- tetragonal La2Ni4PdP3 in P-4m2, No. 115: r²SCAN shortest Ni–P distance 2.26 Å, shortest Ni–Pd distance 2.43 Å, shortest La–Ni distance 3.07 Å
- monoclinic VMoAu in C2/m, No. 12: r²SCAN net magnetic moment μ 0.0 Bohr magnetons per atom